Calculated properties

gaseous AsF2Br (name: bromodifluoroarsine) was studied in binary-encounter-Bethe (BEB) theory on Hartree-Fock orbitals with an ωB97M-V threshold (remark: not checked against measurements), where its maximum total electron-impact ionization cross section equals 8.29 Å² and its E(σ$_{max}$) for electron-impact ionization equals 82 eV.
A Ga atom (bonded to 4 O at 1.82 to 1.87 Å) (the higher in coupling of 2 such) in InGaZnO$_{4}$ in the amorphous state (pristine, quenched model 7) was studied in HSE06 on r2SCAN geometries (remark: such values missed their lab check; a learned potential made the glass; the sign means little, as η is near 1), where its ⁷¹Ga quadrupolar coupling constant C_Q equals 15.8 MHz.
An inhibitor layer of hexafluoroacetylacetone (enol) (bound by Hhfac → C5HO2F6* + ½ H2) on bare Cu(111) (1.48 nm² cell, 0.7 molecules per nm²) was studied in r2SCAN+rVV10, where its average O-Cu bond length to the surface equals 2.14 Å, its average total Bader charge of the largest chemisorbed fragment of a molecule equals -0.96 e and its μ$_{cell}$(inhibited) − μ$_{cell}$(uninhibited), positive for the positive end outward equals 0.17 e Å.
Within ωB97M-V//r2SCAN+rVV10, the etch step CH3Cl(g) → CH3 (on 1 O) + Cl (on 1 Hf) (CH3Cl breaking its C-Cl bond) on bare m-HfO$_{2}$($\bar{1}$11) surface (surface unit cell of 1.31 nm²) (remark: not checked against measurements) is found to have an energy barrier from the adsorbed state of 1.46 eV, a transition-state energy vs. reactants at infinite separation of 0.66 eV, a reverse activation barrier, E$_{a}$,rev of 2.68 eV and a max_(i<j) (E$_{j}$ − E$_{i}$) along the reaction path of 1.46 eV.